Simulation summary

RbZnBrCl$_{2}$ [Pnma], gap: G0W0 by the Bethe-Salpeter equation (on r2SCAN's bands) -> E$_{b}$^BSE (lowest singlet exciton) 0.925 eV, E(first bright exciton) − E(S$_{1}$) 0.000 meV, splitting between the lowest singlet and the first non-dark singlet 0.000 meV, first bright exciton's total oscillator strength 0.59 per nm³, oscillator strength of the first bright exciton along its strongest polarization direction 1.8 per nm³, singlet–triplet energy gap ΔE$_{ST}$ 244.8 meV
(C$_{2}$H$_{6}$)(CH$_{4}$)(HCl)$_{2}$(PCl$_{2}$F) [P1] by the Bethe-Salpeter equation (on r2SCAN's bands) -> E$_{b}$^BSE (lowest singlet exciton) 2.784 eV, singlet–triplet energy gap ΔE$_{ST}$ 1418.9 meV, oscillator strength of the first bright exciton along its strongest polarization direction 1.4 per nm³, first bright exciton's total oscillator strength 0.45 per nm³, splitting between the lowest singlet and the first non-dark singlet 0.000 meV, E(first bright exciton) − E(S$_{1}$) 0.000 meV
(C2H6)(CH4)(HCl)2(PBrF2) [P1], gap: G0W0 by the Bethe-Salpeter equation (on r2SCAN's bands) -> E$_{b}$^BSE (lowest singlet exciton) 3.025 eV, splitting between the lowest singlet and the first non-dark singlet 0.000 meV, singlet–triplet energy gap ΔE$_{ST}$ 1581.0 meV
GeTe$_{2}$S$_{8}$O$_{18}$F$_{6}$ [P$\bar{1}$] by the Bethe-Salpeter equation (on r2SCAN's bands) -> E$_{b}$^BSE (lowest singlet exciton) 1.482 eV, E(first bright exciton) − E(S$_{1}$) 0.000 meV, splitting between the lowest singlet and the first non-dark singlet 0.000 meV, first bright exciton's total oscillator strength 0.29 per nm³, oscillator strength of the first bright exciton along its strongest polarization direction 0.9 per nm³, singlet–triplet energy gap ΔE$_{ST}$ 1645.6 meV
Sc3BO6 [Cmc21] by the Bethe-Salpeter equation (on r2SCAN's bands) -> E$_{b}$^BSE (lowest singlet exciton) 0.742 eV, singlet–triplet energy gap ΔE$_{ST}$ 51.9 meV, oscillator strength of the first bright exciton along its strongest polarization direction 1.1 per nm³, first bright exciton's total oscillator strength 0.37 per nm³, splitting between the lowest singlet and the first non-dark singlet 0.000 meV, E(first bright exciton) − E(S$_{1}$) 0.000 meV
K$_{2}$Cu$_{3}$S$_{2}$Br [R$\bar{3}$m] by the Bethe-Salpeter equation (on r2SCAN's bands) -> E$_{b}$^BSE (lowest singlet exciton) 0.421 eV, E(first bright exciton) − E(S$_{1}$) 0.000 meV, splitting between the lowest singlet and the first non-dark singlet 0.000 meV, first bright exciton's total oscillator strength 2.08 per nm³, oscillator strength of the first bright exciton along its strongest polarization direction 3.1 per nm³, singlet–triplet energy gap ΔE$_{ST}$ 34.1 meV
PN2H [P212121] by the Bethe-Salpeter equation (on r2SCAN's bands) -> E$_{b}$^BSE (lowest singlet exciton) 0.602 eV, E(first bright exciton) − E(S$_{1}$) 0.000 meV, splitting between the lowest singlet and the first non-dark singlet 0.000 meV, first bright exciton's total oscillator strength 1.90 per nm³, oscillator strength of the first bright exciton along its strongest polarization direction 5.7 per nm³
ZnSe$_{2}$O$_{5}$ [C2/c] by the Bethe-Salpeter equation (on r2SCAN's bands) -> E$_{b}$^BSE (lowest singlet exciton) 1.059 eV, E(first bright exciton) − E(S$_{1}$) 0.000 meV, splitting between the lowest singlet and the first non-dark singlet 0.000 meV, first bright exciton's total oscillator strength 2.47 per nm³, oscillator strength of the first bright exciton along its strongest polarization direction 7.4 per nm³, singlet–triplet energy gap ΔE$_{ST}$ 494.2 meV
BaCa$_{6}$Mg$_{3}$Sn$_{2}$Si$_{6}$O$_{24}$ [P$\bar{3}$], gap: G0W0 by the Bethe-Salpeter equation (on r2SCAN's bands) -> E$_{b}$^BSE (lowest singlet exciton) 0.880 eV, first bright exciton's total oscillator strength 4.34 per nm³, oscillator strength of the first bright exciton along its strongest polarization direction 6.5 per nm³, singlet–triplet energy gap ΔE$_{ST}$ 1149.7 meV
BaSbO$_{3}$ [Fm$\bar{3}$m] by the Bethe-Salpeter equation (on r2SCAN's bands) -> E$_{b}$^BSE (lowest singlet exciton) 0.209 eV, oscillator strength of the first bright exciton along its strongest polarization direction 4.9 per nm³, first bright exciton's total oscillator strength 4.93 per nm³, splitting between the lowest singlet and the first non-dark singlet 0.000 meV, energy of the first bright exciton relative to the lowest singlet 0.000 meV
Rb$_{2}$GeBr$_{6}$ [Fm$\bar{3}$m] by the Bethe-Salpeter equation (on r2SCAN's bands) -> E$_{b}$^BSE (lowest singlet exciton) 0.523 eV, splitting between the lowest singlet and the first non-dark singlet 440 meV, singlet–triplet energy gap ΔE$_{ST}$ 146.4 meV
HfSiO4 [I41/amd], gap: HSE06 by the Bethe-Salpeter equation (on r2SCAN's bands) -> E$_{b}$^BSE (lowest singlet exciton) 1.205 eV, splitting between the lowest singlet and the first non-dark singlet 0.000 meV, singlet–triplet energy gap ΔE$_{ST}$ 124.9 meV